Computed values

Within r2SCAN, Ca3Cu2In9 (Immm) is found to have a states at the Fermi level of 0.30 per eV per atom. Within r2SCAN, orthorhombic AlZnSc (Imma, no. 74) is found to have a states at the Fermi level of 0.73 per eV per atom.